zinc-blende GeC [F-43m], +2.4% uniaxial strain along [111] by PET-OMAD-S (machine-learned potential) => E(ε) − E(0) 8.354 meV/atom, applied uniaxial stress (σ > 0 for tension) 9.214 GPa
inverse spinel MgGa2O4 [Imma], -2.4% uniaxial strain along [010] by PBE => E(ε) − E(0) 4.854 meV/atom, applied uniaxial stress (σ > 0 for tension) -6.238 GPa
tantala [Cmmm, orthorhombic], -1.6% equibiaxial strain in (001) by PET-OMAD-S (machine-learned potential) => E(ε) − E(0) 13.30 meV/atom, mean in-plane stress (negative in compression) -10.09 GPa
bismuth oxyfluoride [R-3m, rhombohedral], -3.6% (0001) biaxial strain, out-of-plane dimension fixed by SevenNet-l3i5 (machine-learned potential) => E(ε) − E(0) 24.60 meV/atom, mean in-plane stress (negative in compression) -7.435 GPa
CdCl2-type magnesium chloride, +3% equibiaxial strain in (0001) by PBE+D3(BJ) => E(ε) − E(0) 9.869 meV/atom, mean in-plane stress (negative in compression) 2.310 GPa
NaLiSe [F-43m, cubic], -2.25% (001) biaxial strain, out-of-plane dimension fixed by PET-OMAD-S+D3(BJ) (machine-learned potential) => E(ε) − E(0) 5.383 meV/atom, mean in-plane stress (negative in compression) -1.890 GPa
zirconium tribromide [P6_3/mcm, hexagonal], +2.4% (11-20) biaxial strain, out-of-plane dimension fixed by PBE+D3(BJ) => E(ε) − E(0) 5.586 meV/atom, mean in-plane stress (negative in compression) 1.147 GPa
WMoSe4, freestanding sheet, isotropic in-plane strain of -2.4% by SevenNet-0 (machine-learned potential) => E(ε) − E(0) 16.07 meV/atom, average in-plane stress (tensile positive) -3.518 N/m
GeBiGaTe4 [R3m, rhombohedral], +1% equibiaxial strain in (0001) by rev-vdW-DF2 => E(ε) − E(0) 0.992 meV/atom, mean in-plane stress (negative in compression) 0.574 GPa
Fe3Ni5 [Pmm2, orthorhombic], +0.5% equibiaxial strain in (001) by PET-OMat-S (machine-learned potential) => E(ε) − E(0) 0.590 meV/atom, mean in-plane stress (negative in compression) 1.688 GPa
molybdenum disulphide, freestanding sheet, isotropic in-plane strain of -2% by PET-OMat-S (machine-learned potential) => E(ε) − E(0) 8.656 meV/atom, average in-plane stress (tensile positive) -2.343 N/m
Pb6Sn2Se3Te5 [Amm2, orthorhombic], +0.5% equibiaxial strain in (001) by PBEsol => E(ε) − E(0) 0.622 meV/atom, mean in-plane stress (negative in compression) 0.661 GPa
Fe3Co [Cmmm], +0.8% uniaxial strain along [100] by MEAM (force field) => E(ε) − E(0) 0.230 meV/atom, applied uniaxial stress (σ > 0 for tension) 0.812 GPa
wurtzite gallium arsenide [P6_3mc, hexagonal], +0.75% equibiaxial strain in (0001) by RPBE => E(ε) − E(0) 0.968 meV/atom, mean in-plane stress (negative in compression) 0.984 GPa
pilsenite (Bi4Te3), -1.5% equibiaxial strain in (0001) by LDA => E(ε) − E(0) 3.290 meV/atom, mean in-plane stress (negative in compression) -1.081 GPa
BN, sheet, +1.6% biaxial strain in its plane by r2SCAN => E(ε) − E(0) 14.97 meV/atom, average in-plane stress (tensile positive) 5.474 N/m
Ti4C3 [R3m, rhombohedral], [0001] axis strained uniaxially by +2% by MEAM (force field) (remark: doubtful: it relaxed to a cell whose proportions differ from the given one's by over 8%) => E(ε) − E(0) 4.195 meV/atom, applied uniaxial stress (σ > 0 for tension) 5.551 GPa
SrAuAs [P6_3/mmc, hexagonal], -3% equibiaxial strain in (10-10) by vdW-DF-C09 => E(ε) − E(0) 16.78 meV/atom, mean in-plane stress (negative in compression) -3.866 GPa
TiTaO4 [Cmmm], +1% biaxial strain in the (100) plane, other dimensions held by SevenNet-0 (machine-learned potential) => E(ε) − E(0) 3.250 meV/atom, mean in-plane stress (negative in compression) 4.407 GPa
Mo3ReS6Se2 [P3m1, trigonal], +4.5% equibiaxial strain in (0001) by PBE+D3(BJ) => E(ε) − E(0) 41.22 meV/atom, mean in-plane stress (negative in compression) 7.656 GPa
quartz (silica) [P3_121, trigonal], -3% equibiaxial strain in (0001) by MS2 => E(ε) − E(0) 7.733 meV/atom, mean in-plane stress (negative in compression) -2.877 GPa
rhombohedral bismuth(III) selenide, +1.6% (0001) biaxial strain, out-of-plane dimension fixed by GFN1-xTB (tight binding) => E(ε) − E(0) 4.461 meV/atom, mean in-plane stress (negative in compression) 1.650 GPa
β-MnO2 [P42/mnm], +0.75% uniaxial strain along [110] by PET-OMat-S (machine-learned potential) => E(ε) − E(0) 0.629 meV/atom, applied uniaxial stress (σ > 0 for tension) 2.711 GPa
hafnium germanate [P-42_1m, tetragonal], +2.4% (001) biaxial strain, out-of-plane dimension fixed by MACE-MPA-0 (machine-learned potential) => E(ε) − E(0) 14.38 meV/atom, mean in-plane stress (negative in compression) 8.062 GPa
Ba3HfZr2O9 [Cmmm, orthorhombic], shear strain of +2.4% between the [100] and [001] directions by SevenNet-0 (machine-learned potential) => E(ε) − E(0) 2.292 meV/atom, shear stress 2.013 GPa
GeSSe, freestanding sheet, isotropic in-plane strain of +1.6% by PET-OMat-S (machine-learned potential) => E(ε) − E(0) 5.061 meV/atom, average in-plane stress (tensile positive) 1.371 N/m
TiSnS4 [Pc, monoclinic], +2.4% equibiaxial strain in (001) by LDA => E(ε) − E(0) 6.290 meV/atom, mean in-plane stress (negative in compression) 2.095 GPa
Sn5Ge11 [Pmm2], +0.75% biaxial strain in the (010) plane by GFN1-xTB (tight binding) => E(ε) − E(0) 1.023 meV/atom, mean in-plane stress (negative in compression) 0.775 GPa
Al3As2Sb [P3m1, trigonal], uniaxial ε_[0001] = +1.5%, ε⊥ = 0 by r2SCAN+D3(BJ) => E(ε) − E(0) 2.416 meV/atom, applied uniaxial stress (σ > 0 for tension) 2.072 GPa
Sc2InN3 [C2/m, monoclinic], shear strain of +5.4% between the [010] and [001] directions by PET-OMat-S (machine-learned potential) => E(ε) − E(0) 12.55 meV/atom, shear stress 6.115 GPa
In7GaTe4Se4 [Pm, monoclinic], [100] axis strained uniaxially by -2% by MACE-MPA-0+D3(BJ) (machine-learned potential) => E(ε) − E(0) 1.802 meV/atom, applied uniaxial stress (σ > 0 for tension) -0.898 GPa
HgZnS2 [P3m1, trigonal], +2% (11-20) biaxial strain, out-of-plane dimension fixed by PBEsol => E(ε) − E(0) 7.985 meV/atom, mean in-plane stress (negative in compression) 2.896 GPa